Q: What does r²SCAN on HSE06 geometries give for a W-on-Ga substitution in monoclinic InGaZnO4 (P2/m) (Ga and Zn ordered in rows, charge +1, spin 1, about Cs symmetry, nucleus: In with 6 O at 2.15 to 2.26 Å, 3.7 Å from the atom with the most spin)?
A: The quadrupole coupling eQVzz/h of ¹¹⁵In is 195 MHz and the net spin on the atom (in its Voronoi cell) is 0.003 electrons.

Q: What does PBEsol ΔSCF on HSE06 geometries give for an Al atom (bonded to 1 H at 1.67 Å and 3 O at 1.73 to 1.77 Å; bonded to the added H; 0.4 Å into the amorphous Al2O3 from the interface) at an O vacancy with added H (charge +1; 0.8 Å into the amorphous In3GaZn2O8 from the interface) in a stack of amorphous In3GaZn2O8 with an amorphous Al2O3 overlayer (remark: atoms' shifts narrowly missed their lab check; one small model of the interface; the frozen core made Al's shifts 12% off in test molecules)?
A: The core-level Al 2p binding-energy shift (relative to the same atom without the defect) is 0.43 eV, the initial-state part of the Al 2p shift (relative to the same atom without the defect) is 0.67 eV and the final-state (screening) part of the Al 2p shift (relative to the same atom without the defect) is -0.24 eV.

Q: What does DFT-r2SCAN give for a S-on-O substitution complexed with Li at an interstitial site in baddeleyite-type HfO2 (charge +1, on the O site with 3 Hf at 2.04 to 2.14 Å, atom: Li with 4 O at 1.82 to 2.14 Å, 3 Hf at 2.49 to 2.83 Å and 1 S at 2.68 Å, part of the defect)?
A: The Bader charge of Li (ground state) is 0.83 e.

Q: What does rev-vdW-DF2 give for the loss of one H atom from adsorbed CH3C(CH2)NH to the Hf/N-terminated HfN(100) surface, leaving CH2C(CH2)NH* and H*?
A: The C-H distance in the transition state (breaking bond) is 1.72 Å, the magnitude of the transition state's imaginary frequency (rigid slab) is 970 cm-1, the net Bader charge on the adsorbate in the transition state is -1.29 e and the zero-point correction to the forward barrier is -0.21 eV.

Q: What does r²SCAN+rVV10 give for a gain peak (mostly the Ge-H stretch of GeH bonded to three Si) in the infrared difference spectrum (after less before, reacting groups only, field normal to the surface, 20 cm-1 line width) of the step H2O(g) → OH* + H* (at neighbouring atoms of two dimers in one row (bare Ge and bare Ge)) on clean Si(001)-2×1 (2.4 nm² cell) (remark: not checked against measurements; the product may have lower forms)?
A: The infrared intensity gained (per cell, as that of one line of the same height) is 17 km/mol.

Task: estimate the CCSD(T)//ωB97X-D3(BJ) result for the gas-phase ion-pair formation e⁻ + BPhCl2 → BPhCl⁺ + Cl⁻ + e⁻ (remark: not checked against measurements).
Answer: thermochemical threshold energy at 0 K 8.07 eV

Q: What does DFT-HSE06 give for C on O's site next to Si on Hf's site in HfZrO4 (Pc) (polar orthorhombic phase, Hf and Zr in alternate (001) planes, charge +1, spin 1/2, on the O site with 2 Hf and 1 Zr at a mean 2.11 Å, about C1 symmetry)?
A: The net spin on all the C atoms is 0.75 electrons, the net spin on all the Hf atoms is 0.01 electrons, the net spin on all the O atoms is 0.20 electrons, the net spin on all the Si atoms is 0.03 electrons and the net spin on all the Zr atoms is 0.01 electrons.

Q: What does DFT-r2SCAN give for a Zn atom (bonded to 4 O; 3.41 Å from the defect) at an O vacancy (charge 0; the missing O was bonded to 2 Ga and 1 Zn; nearest metals Ga at 1.4 Å, Ga at 1.6 Å, Zn at 2.3 Å, Ga at 2.8 Å and Ga at 3.2 Å) in gallium zinc oxide (amorphous, 5 Ga per 1 Zn) (remark: such values missed their lab check; a learned potential made the glass)?
A: The quadrupole coupling C_Q of ⁶⁷Zn is 45.1 MHz and the field-gradient asymmetry η is 0.71.

Task: estimate the harmonic transition-state theory on rev-vdW-DF2 result for HCHO* → CH2* + O* on Ir(111) precovered with 7.8 CO/nm² (surface cell area 1.03 nm²) (remark: this method missed its lab check on clean surfaces' barriers; the layer rearranges into a higher form than its reference, and a lower one may exist).
Answer: log10 of the forward rate constant in s⁻¹ (200 °C) 1.4, log10 of the forward rate constant in s⁻¹ (300 °C) 3.4, log10 of the forward rate constant in s⁻¹ (400 °C) 4.8, log10 of the backward rate constant in s⁻¹ (300 °C, per site at unit coverages) 4.1 and log10 of the reaction probability per collision from the gas (300 °C, if the layer doesn't block it) -8.3

Task: estimate the HSE06 on r²SCAN geometries result for an In atom (bonded to 5 O at 2.06 to 2.47 Å) in amorphous 4:1:1 indium-gallium-zinc oxide (quenched sample no. 5, free of defects) (remark: such values missed their lab check, which had only other elements; a learned potential made the glass).
Answer: quadrupole coupling C_Q of ¹¹⁵In 286 MHz

Task: estimate the BEEF-vdW on rev-vdW-DF2 geometries result for an ordered monolayer of the thiol C6HF5S (R-SH → RS* + ½ H2, R = pentafluorophenyl) on bare Ru(0001) (2.65 molecules per nm², 1 per cell) (remark: not checked against measurements).
Answer: work function of the uncoated surface 5.24 eV

Task: estimate the HSE06 on r²SCAN geometries result for an O atom (bonded to 4 In; 2.87 Å from the defect) at an O vacancy (charge 0; the missing O was bonded to 4 In; nearest metals In at 1.6 Å, In at 2.2 Å, In at 2.2 Å, In at 2.6 Å and In at 3.6 Å) in indium gallium oxide (amorphous, 2 In per 1 Ga) (remark: such values missed their lab check; a learned potential made the glass).
Answer: quadrupole coupling C_Q of ¹⁷O 2.87 MHz

Task: estimate the rev-vdW-DF2 result for substitutional H on one Si site 2.5 Å below the Si-terminated (112) surface of tetragonal MoSi2 (H displaced to one side of the vacant site, energy includes forming the vacancy) (remark: this method missed its lab check on pure metals; metastable, as a structure with a displaced host atom lies lower).
Answer: substitution energy (H taken from gaseous ½ H2, Si returned to solid Si) 1.69 eV and segregation energy (from the like site 4.4 Å deep, negative if this site is favored) -0.68 eV

Task: estimate the r²SCAN on HSE06 geometries result for a Co-on-Sn substitution in cassiterite (SnO2) (charge -1, spin 2, about D2h symmetry, nucleus: Sn with 6 O at 2.03 to 2.09 Å, 3.68 Å from the atom with the most spin, mean of 4 alike).
Answer: net spin on the atom (in its Voronoi cell) 0.002 electrons

Q: What does DD-RSH-CAM give for Pd on In's site in InAl3P4 (P-43m) (an ordered alloy) (remark: a charge may not be stable)?
A: The highest stable charge is 2 e.

Q: What does transition-state theory on PBE0-D3(BJ) with Lindemann falloff give for the gas-phase reaction Co(Me-amd)2 → Co(Me-amd)(CH3) + CH3NCNCH3 (Me-amd: N,N'-dimethylacetamidinate) (remark: the same calculation in ωB97M-V missed its lab check on main-group rates; the saddle lies below the separated products; a ground state's spin is unsure; a bond opens before this saddle, over an unknown barrier)?
A: The log10 of an upper bound on the rate constant in s⁻¹ (300 °C, in 100 Pa of N2) is -6.8.